compound; symmetry; case; theory; remark; result
Ni4Au; C2/m; -; r²SCAN; -; bulk modulus 193 GPa
CaMgP2TeSe5; P1; -; HSE06+D3; -; calculated band gap 2.64 eV
MgZnBi; -; substitutional lead impurity at the bismuth site (PbBi) in a sheet, substitution level 1/8; r²SCAN; doubtful; work function 3.92 eV
LaRu; P6_3/mmc; neutral xenon interstitial (Xe_i), 32-site supercell, all Δμ = 0 relative to the elemental phases; GGA-PBEsol; doubtful; formation energy 5.34 eV
SrMg5Se6; C2/m; -; DFT-LDA; -; electron effective mass 0.14 electron masses
MoAlN2; P3m1; substitutional carbon impurity at the nitrogen site (CN) (next to 3 Al and 1 Mo), doped with 12.5% carbon; MS-B86bl; -; density of states within about 0.4 eV of the Fermi level 0.580 states/eV per atom
alpha-TiCr2; -; substitutional antimony impurity at the titanium site (SbTi), substitution level 1/8; r2SCAN+SOC; -; density of states within about 0.4 eV of the Fermi level 0.602 states/eV per atom
Pb4SnSe2Te3; I4mm; -; MACE-MPA-0 (machine-learned potential); -; volume 33.0 Å³ per atom